Q: What does r2SCAN+rVV10 give for Al4SeS5 (P1)?
A: The directionally averaged hole effective mass (harmonic mean) is 1.488 m_e and the mixing energy relative to Al2Se3 and Al2S3 in the Cc structure is 2.454 meV/atom.

Q: What does GGA-PBEsol give for BaKSeI (P4/mmm) (remark: doubtful)?
A: The directionally averaged hole effective mass (harmonic mean) is 0.515 m_e.

Task: estimate the mBEEF result for HgPb3SeTe3 (Amm2).
Answer: directionally averaged hole effective mass (harmonic mean) 0.308 m_e

Task: estimate the MS2 result for AlPtTa (F-43m).
Answer: directionally averaged hole effective mass (harmonic mean) 0.204 m_e